First-principles data

Cu2SnS3 (Imm2, orthorhombic), P = 3 GPa by DFT-r2SCAN -> distance from Cu to its farthest first-shell neighbor 2.292 Å, ΔV/V0 -3.604 %
CuSn4 (Ccce, orthorhombic), +2% uniaxial deformation along [010] by DFT-PBEsol -> distance from Cu to its farthest first-shell neighbor 2.772 Å, mean strain normal to the load axis -0.333 %
ε-Cu3Sn (Pmmn), +3% shear strain between [010] and [100] by DFT-r2SCAN (remark: doubtful: two programs disagree under PBEsol) -> distance from Cu to its farthest first-shell neighbor 2.961 Å
BaCu3O4 (Cmmm, orthorhombic) by DFT-r2SCAN (remark: doubtful: two programs disagree under PBEsol) -> distance from Cu to its farthest first-shell neighbor 1.937 Å
Sr2CuO3 (Immm, orthorhombic), -2% uniaxial deformation along [001] by DFT-r2SCAN -> distance from Cu to its farthest first-shell neighbor 1.979 Å, mean strain normal to the load axis 0.624 %
BaCu4As2 (Cmmm), at 5 GPa by DFT-r2SCAN -> distance from Cu to its farthest first-shell neighbor 2.854 Å, ΔV/V0 -6.080 %
Cu5Ga (Cmmm) by DFT-r2SCAN -> distance from Cu to its farthest first-shell neighbor 2.588 Å
Cu2HgSnSe2Te2 (Fmm2, orthorhombic), +0.5% uniaxial deformation along [010] by DFT-r2SCAN -> distance from Cu to its farthest first-shell neighbor 2.563 Å, mean strain normal to the load axis -0.166 %
CuBiW2O8 (P1, triclinic), biaxially strained by -0.5% in the (001) plane by DFT-PBEsol -> distance from Cu to its farthest first-shell neighbor 1.818 Å, lattice strain Δd/d0 of the (001) planes 0.615 %
CuAlCOCl4 (P-1), +0.5% uniaxial strain along [100] by r2SCAN+D3(BJ) -> distance from Cu to its farthest first-shell neighbor 1.802 Å, mean strain normal to the load axis -0.074 %
Sc3NiCu2 (Cmmm, orthorhombic), biaxially strained by -3% in the (001) plane by DFT-r2SCAN -> distance from Cu to its farthest first-shell neighbor 2.795 Å, lattice strain Δd/d0 of the (001) planes 3.235 %
Ir2Rh2Cu (Cm, monoclinic), P = 5 GPa by DFT-r2SCAN -> distance from Cu to its farthest first-shell neighbor 2.674 Å, ΔV/V0 -1.633 %
chalcostibite CuSbS2, -1.6% uniaxial deformation along [010] by DFT-HSE06 -> distance from Cu to its farthest first-shell neighbor 2.330 Å, mean strain normal to the load axis 0.466 %